Simulation summary

Q: What does PBEsol give for the band of the antisymmetric C-H stretch of CH3 bonded to Si (6 modes per cell) at the reacting site after the step SiMe3(NMe2) → SiMe3* + NMe2* on bare α-quartz SiO2(0001), closed by siloxane bridges (1.4 nm² surface cell) (remark: the product may have lower forms)?
A: The mean bond distance of the stretching bonds is 1.103 angstrom.

Task: estimate the rev-vdW-DF2 result for the band of the symmetric Mo-O stretch of O bonded to Hf and Mo (one mode per cell) at the reacting site before the step O-H* + O-MoO2Cl* → (O)2MoO2* + HCl (earlier: MoO2Cl2 binds at O-H and loses Cl as HCl) on hydroxylated m-HfO2(-111) with 2.3 terminal and 2.3 bridging OH groups per nm² (1.3 nm² surface cell) (remark: other bonds also changed, which the equation doesn't show).
Answer: mean bond distance of the stretching bonds 1.770 angstrom

Task: estimate the rev-vdW-DF2 result for the band of the symmetric C-H stretch of CH3 bonded to Si (one mode per cell) at the reacting site after the step SiHMe3 → SiMe3* + H* on bare Ru(0001) (1.0 nm² cell) (remark: the product may have lower forms).
Answer: mean bond distance of the stretching bonds 1.104 angstrom

Q: What does PBEsol give for the band of the Ge-B stretch of BH2 bonded to two Ge (the higher in wavenumber of 2 such; one mode per cell) at the reacting site after the step BH3(g) → BH2* + H* (at the two atoms of one dimer (bare Ge and bare Ge)) on Si(001)-2×1 surface without adsorbates (2.4 nm² surface cell) (remark: the product may have lower forms)?
A: The mean bond distance of the stretching bonds is 1.978 angstrom.